Calculated properties

Compound & Space group & Case & Method & Remark & Result & lab value \\
\hline
Pt1 S1 Se2 Sn1 Te1 & - & two-dimensional structure & optB88-vdW & doubtful & ionisation energy 5.44 eV & - \\
NbMoAl10 & R-3 & Sn substituting for Al (next to 9 Al and 3 Mo), 1 in 40 & PET-OMat-S (machine-learned potential) & - & energy of substitution 1.02 eV & - \\
tetragonal silver gallium disulfide(110) & - & 7.9 Å film & GGA-PBE & - & ionisation energy 5.91 eV & - \\
rhombohedral C1 Ge1 Pb2(11$\bar{2}$0) & R3m & 4.9 Å film & GGA-PBEsol & - & workfunction 4.13 eV & - \\
chalcopyrite AgInSe2 & I-42d & (110) surface, 10.9 Å film & DFT-LDA & - & calculated lowest direct bandgap 0.965 eV & bulk AgInSe2 (chalcopyrite, I-42d): band gap 1.2 eV (direct) \\
Ta2AsP & Imm2 & (010) surface, 10.2 Å film & PET-MAD-S 1.6 (machine-learned potential) & - & surface energy 2.70 J m-2 & - \\
rhombohedral Al3 O6 Y1 & R3 & neutral missing Al atom (VAl) (site 2 of 3), 40-atom cell, from the pure elements & GGA-PBEsol & - & E$_{form}$ 11.46 eV & - \\
monoclinic As2 B1 Sc1 & Cm & neutral missing Sc atom (VSc) (12-fold site), 36-atom cell & r²SCAN & - & DOS near E$_F$ (about ±0.4 eV) 0.300 states/eV per atom & - \\
monoclinic ordered PtGe$_{0.5}$Si$_{0.5}$ & Pm & substitutional In impurity at the Ge site (InGe) (site 4 of 4), 1 in 8 & r²SCAN & - & energy of substitution -0.29 eV & - \\
pyrite palladium diselenide & - & neutral missing Pd atom (VPd), 24-atom cell & vdW-DF-C09 & - & DOS near E$_F$ (about ±0.4 eV) 0.552 states/eV per atom & - \\
rhombohedral Hg1 Se1 Te1 Zn1(11$\bar{2}$0) & R3m & 4.4 Å film & HSE & - & ionisation energy 6.00 eV & - \\
rhombohedral Ga1 O3 Ti1 & R3c & - & GGA-PBEsol & - & ΔH$_f$ -2.33 eV atom⁻¹ & - \\